formula & space group & case & method & remark & result \\
\hline
zircon-type ZrSiO4 & - & Y_Zr-N_O, charge 0, spin 1, about Cs symmetry, nucleus: O with 1 Si at 1.60 Å and 2 Zr at 2.14 to 2.28 Å, 2.7 Å from the atom with the most spin, mean of 2 alike & HSE06 hybrid DFT & - & isotropic ¹⁷O hyperfine coupling a -1.92 MHz; axial ¹⁷O hyperfine coupling b (A∥ = a + 2b) -2.92 MHz; net spin on the atom (in its Voronoi cell) 0.031 electrons; net s spin on the atom (in its PAW sphere) 0.001 electrons; net p spin on the atom (in its PAW sphere) 0.028 electrons \\
rhombohedral BaTiO3 & R3m, #160 & point defect W_Ba & DD-RSH-CAM & this charge state isn't settled & distance from the W atom to its nearest neighbour, O (charge +4) 1.67 Å; displacement of the W atom from the lattice site (charge +4) 1.10 Å; distance from the W atom to its nearest neighbour, O (charge +3) 1.68 Å; displacement of the W atom from the lattice site (charge +3) 1.01 Å; distance from the W atom to its nearest neighbour, O (charge +2) 1.88 Å; displacement of the W atom from the lattice site (charge +2) 1.35 Å \\
zinc indium gallium oxide ZnInGaO4 & R3m, #160 & point defect Pt_Ga, ordered model, neutral, 1 unpaired electron, 1e20 defects/cm³, averaged over directions & r²SCAN + T-matrix and Boltzmann transport & this method missed its lab check; leaves out scattering by the defect's spin or reorientation; the real, disordered material conducts heat much less well; probably a little high, from the phonon mesh & reduction of the lattice thermal conductivity at 300 K 35 %; added thermal resistivity at 300 K 22 m K/kW \\
bare Co(0001) & - & C atom (in CH3; bonded to 3 H, and to 3 Co of the surface) of reacted ZnMe2 (split into CH3Zn (on Co) and CH3 (on Co)), coverage 1.19 per nm² & r²SCAN ΔSCF on r²SCAN+rVV10 geometries & not checked against measurements; other products may be lower & core-level C 1s binding-energy shift (relative to C bonded to 3 H and Zn in gaseous ZnMe2, after adding the adsorbate-free surface's work function) -0.81 eV; initial-state part of the C 1s shift (relative to C bonded to 3 H and Zn in gaseous ZnMe2, after adding the adsorbate-free surface's work function) 2.30 eV; final-state (screening) part of the C 1s shift (relative to C bonded to 3 H and Zn in gaseous ZnMe2, after adding the adsorbate-free surface's work function) -3.11 eV \\
SiO2 on Si(001) under 1.5% biaxial tensile strain & - & Si atom (bonded to 3 Si at 2.36 to 2.49 Å; 2.1 Å from the defect's centre; 8.6 Å into the Si from the interface) at a Si vacancy (charge 0; 7.6 Å into the Si from the interface) in a stack & HSE06 hybrid DFT & one small model of the interface & intrinsic-atomic-orbital (IAO) charge of Si (ground state) 0.00 e \\
4H-SiC & P63mc & Mg on Si's site next to interstitial C, 4H polytype, charge +1, spin 1/2, on the quasi-cubic site of Si, about Cs symmetry, nucleus: Si with 4 C at 1.88 to 1.91 Å, 2.39 Å from the atom with the most spin & DD-PBE0 on HSE06 geometries & - & net spin on the atom (in its Voronoi cell) 0.041 electrons \\
niobium silicide NbSi2 & P6222, #180 & vacancy-mediated migration of germanium, on Si's site, paired with a vacancy of Si & RPBE on r²SCAN geometries & the same calculation in r2SCAN missed its lab check & activation energy of diffusion at a fixed vacancy concentration 0.64 eV \\
bcc W Σ19 (116)[1-10] symmetric tilt grain boundary containing F & - & one solute atom per 0.62 nm² & r2SCAN meta-GGA & only its sign was checked against measurements; the host has moments that may be an artifact & Rice-Wang change in the work of separation per solute atom (negative if embrittling) (solute at its most stable site on either fracture surface) -3.33 eV; change in the work of separation per area (solute at its most stable site on either fracture surface) -0.86 J/m² \\
reaction SiH3CH3* → CH3* + SiH3* on Si-terminated IrSi(011) (axes b < a < c) precovered with 5.1 F per nm² & - & 1.57 nm² cell & optB88-vdW//rev-vdW-DF2 & not checked against measurements; it may split as it lands & reaction energy (each species adsorbed separately) -0.50 eV \\
gas-phase reaction of WBr5 with (CH3)2NNH2 to form W(CH3N(CH3)NH)Br4 by proton transfer and HBr elimination & - & - & ωB97X-D3(BJ) & - & activation entropy at 298 K and 1 bar (from separated reactants, doublet path) -201.9 J/(mol K); zero-point contribution to the activation enthalpy (from separated reactants, doublet path) -7.6 kJ/mol \\
HfO2 & Pca21 & In on Hf's site, net spin 2 μB at charge +1 and 1 μB at charge 0 & HSE06 hybrid DFT & the same atoms are lower as another defect; such values missed their lab check & effective phonon energy (charge +1, along the +1/0 configuration coordinate) 26 meV; relaxation energy (charge 0, from the geometry of charge +1) 1.31 eV; Huang Rhys factor (charge 0, from the geometry of charge +1) 38; effective phonon energy (charge 0, along the +1/0 configuration coordinate) 30 meV; emission width at 0 K (electron capture at charge +1) 0.55 eV \\
SrTiO3 in the cubic Pm-3m structure with 6.25% of the Sr atoms replaced by Ce (1.0×10²¹ cm⁻³) & - & periodic array of neutral dopants, at the undoped r2SCAN lattice, no spin-orbit coupling & r2SCAN meta-GGA & the same calculation in HSE06 missed its lab check; forms that distort the whole host were lower & calculated change in the band gap on doping (between the host-like band edges) 0.121 eV \\
Al2O3 (amorphous) contacted on both sides by TaN(001) & - & O atom (bonded to 4 Al at 1.87 to 2.10 Å; 5.4 Å into the amorphous Al2O3 from the electrode's outer plane) in a stack & LAK ΔSCF on r²SCAN geometries & atoms' shifts narrowly missed their lab check; one small model of the interface; the stack has a lower, rebuilt form; the oxide's binding energies are probably too high & core-level O 1s binding energy (from the Fermi level, calibrated to one measured line) 532.74 eV \\
initially bare c-TaN(100), with 7.8 N per nm² each exchanged for 2 O & - & reaction N(surface) + 2 H2O(g) → 2 O(surface) + NH3(g) + 1/2 H2(g), 0.77 nm² cell & rev-vdW-DF2//r²SCAN+rVV10 & not checked against measurements; a rebuilt layer, which a real surface needn't reach; r2SCAN+rVV10's magnetism here may be an artefact; the slab may be too thin; the starting surface has a lower form & mean reaction energy (from zero up to this coverage) -2.52 eV; mean reaction energy (from 5.2 per nm² up to this coverage) -1.78 eV \\
m-ZrO2 & - & Mg_Zr-F_O, charge 0, spin 1/2, on the O site with 3 Zr at a mean 2.09 Å, about C1 symmetry, nucleus: Zr with 7 O at 2.05 to 2.25 Å, 2.25 Å from the atom with the most spin & DD-PBE0 on HSE06 geometries & this charge is never the stable one & quadrupole coupling eQVzz/h of ⁹¹Zr -28.3 MHz; net spin on the atom (in its Voronoi cell) -0.013 electrons \\
a-In–Ga–Zn–O with cation ratio In:Ga:Zn = 3:1:2 & - & O atom (of those within 4 Å) whose 1s level changes most at an O vacancy holding one H (charge +1) & LAK ΔSCF on r²SCAN geometries & not checked against measurements; a learned potential made the glass; without the cell's charged background, about 0.2 eV higher per unit of positive charge; some sites aren't minima in HSE06; some sites include a lasting rearrangement of the glass & core-level O 1s binding-energy shift (relative to its element's mean in the defect-free film, mean over 21 sites) 0.01 eV; core-level O 1s binding-energy shift (relative to its element's mean in the defect-free film, lowest of 21 sites) -0.86 eV; core-level O 1s binding-energy shift (relative to its element's mean in the defect-free film, highest of 21 sites) 0.75 eV \\
hydroxylated α-Al2O3(1-102), with 4.1 terminal OH and 4.1 bridging OH per nm², after replacing 5.8 OH per nm² by F & - & removal of one surface atom as AlF3(g), 1.22 nm² cell & rev-vdW-DF2//r²SCAN+rVV10 & not checked against measurements; a rebuilt layer, which a real surface needn't reach; an upper bound; the starting surface has a lower form & removal energy (at the easiest site found, with any ligands taken from the surface) 4.79 eV \\
a-In–Ga–Zn–O with cation ratio In:Ga:Zn = 3:2:1 & - & In atom (bonded to 5 O; to 6 O without the defect; 2.21 Å from the defect) at an O vacancy (charge +2; the missing O was bonded to 1 In and 2 Ga; nearest metals In at 2.2 Å, Ga at 2.4 Å, Ga at 3.2 Å, In at 3.7 Å and Ga at 3.8 Å) & HSE06 on r²SCAN geometries & such values missed their lab check, which had only other elements; a learned potential made the glass & quadrupole coupling C_Q of ¹¹⁵In 351 MHz \\
Pca2₁ ZrO2 with 18.8% Tb on cation sites, compensated by vacancies on 4.69% of O sites & - & stress-free, one quasi-random Zr26Tb6O61 cell & r²SCAN+rVV10 & not checked against measurements; the polar phase is strongly distorted; a more distorted form of the stress-free polar phase is lower & lattice constant a 5.249 Å; lattice constant b 5.139 Å; lattice constant c 5.171 Å \\
calcium fluoride CaF2 & Fm-3m, #225 & Y_Ca-O_F, charge 0, C3v symmetry, local vibrational mode: the highest of 2, mainly a stretch of Y-O & r2SCAN meta-GGA & - & share of the mode's kinetic energy (on the defect's O) 0.79; share of the mode's kinetic energy (on a Y 2.10 Å from the defect's O) 0.06; angle of the motion from a ⟨111⟩ direction (for the defect's O) 0 degrees \\
Ta_1 on Pt(100) & - & - & r²SCAN+rVV10 & this method missed its lab check on metal adatoms; the adatom is metastable, as it's lower once it enters or rearranges the surface & adsorption energy from the free atom (negative if bound) -9.808 eV \\
Sb atom occupying an Ta site in amorphous Cu50Ta50 & - & mean over sites & PBEsol on r²SCAN geometries & not checked against measurements; a learned potential made the glass; only 2 sites gave a value; sites were chosen for an easy hop of the host's atom & binding energy to a neighbouring Ta vacancy (positive if they attract) 0.32 eV; barrier to hop into a neighbouring Ta vacancy 0.29 eV \\
amorphous InGaO_x (In/Ga = 2/1) & - & O atom (bonded to 3 In and 1 Ga; 3.37 Å from the defect) at an O vacancy (charge +2; the missing O was bonded to 3 In; nearest metals In at 2.2 Å, In at 2.3 Å, In at 2.5 Å, In at 3.4 Å and In at 3.4 Å) & HSE06 on r²SCAN geometries & such values missed their lab check; a learned potential made the glass & quadrupole coupling C_Q of ¹⁷O -3.73 MHz \\
the product complex of the gas-phase abstraction NiCl2 + SiCl3 → NiCl + SiCl4 & - & doublet & ωB97M-V//ωB97X-D3(BJ) & not checked against measurements & enthalpy at 298 K relative to the separated reactants -191.7 kJ/mol \\